Computed values

According to LDA, Ba2 O6 Ru1 Tl1 (space group Fm-3m) (remark: not the ground state) has a net spin moment of 0.29 μB per atom.

According to HSE06, GdAsO4 (space group I41/amd) (+1.12% shear strain between [110] and [001]) has a net spin moment of 1.17 μB per atom.

At the PBEsol level, Co1 Mg3 Ni2 Pt6 (space group C2/m) shows a net spin moment of 0.31 μB per atom.

According to PBEsol, Cr1 F6 Rb1 (space group R-3) ((0001) plane strained biaxially by -3.6%, remaining dimensions unchanged) has a net spin moment of 0.12 μB per atom.

According to MS1, Co2 In1 Ti1 (space group Fm-3m) (remark: doubtful) has a net spin moment of 0.35 μB per atom.

According to r2SCAN, plutonium trichloride (space group P6_3/m) (+1.5% (0001) biaxial strain) has a net spin moment of 1.25 μB per atom.

At the PBEsol level, Co3 Ni1 O4 Te4 (space group I4mm) shows a net spin moment of 0.09 μB per atom.

At the PBEsol+SOC level, Ga1 Mn3 (space group Fm-3m) shows a net spin moment of 0.60 μB per atom. Measurements on Ga1 Mn3 (cubic D0_3, Fm-3m) find a saturation moment per atom of 0.133 μB (film, 300 K, on V-buffered MgO, possible atomic disorder).

According to HSEsol, VS2 (space group P63mc) has a net spin moment of 0.33 μB per atom.

According to r2SCAN, Ba2CrTaO6 (space group Fm-3m) (remark: not the ground state) has a net spin moment of 0.30 μB per atom.

At the r2SCAN level, Cd3 Co2 Fe1 Rh3 Sc3 (space group Imm2) (remark: doubtful: it relaxed to a cell whose proportions differ from the given one's by over 8%) shows a net spin moment of 0.36 μB per atom.

According to r2SCAN, FeTaO4 (space group I-4m2) has a net spin moment of 0.00 μB per atom.

At the HSE06 level, Mn2NiPt9 (space group P-3m1) shows a net spin moment of 1.03 μB per atom.

At the LDA+SOC level, TiAg (space group Pmma) (-1.2% biaxial strain in the (010) plane) shows a net spin moment of 0.32 μB per atom.

According to SOGGA, Co8 Sn1 (space group I4/mmm) has a net spin moment of 1.25 μB per atom.

At the r2SCAN+SOC level, Bi1 Mn1 O6 Sb1 (space group P312) shows a net spin moment of 0.55 μB per atom.

According to HSE06, Al1 Ni2 Pd1 (space group P4/mmm) (at a pressure of 7.5 GPa) has a net spin moment of 0.32 μB per atom.

According to LDA, CoIn (space group Pm-3m) has a net spin moment of 0.09 μB per atom.

At the r2SCAN+rVV10 level, MnZnSe2 (space group P-4m2) (remark: not the ground state) shows a net spin moment of 1.25 μB per atom.

At the PBEsol level, ScNiF6 (space group P-1) (on the lattice of ScPtF6) (remark: doubtful: the cell isn't fully relaxed) shows a net spin moment of 0.12 μB per atom.

At the r2SCAN level, F2 Fe1 O2 Sr2 (space group I4/mmm) (ε_[110] = -1.2%, uniaxial) shows a net spin moment of 0.54 μB per atom.

According to PBEsol, Ba2RuZnO6 (space group Fm-3m) (remark: not the ground state) has a net spin moment of 0.20 μB per atom.

According to r2SCAN, alpha-cobalt (space group P6_3/mmc) (sheared by +3% between the [1-100] and [0001] axes) has a net spin moment of 1.72 μB per atom. Experimentally, unstrained Co (P63/mmc) has a saturation moment per atom of 1.72 μB (extrapolated to 0 K).

At the TM level, RuTiAl (space group I4mm) (+4.5% shear strain between [110] and [001]) shows a net spin moment of 0.25 μB per atom.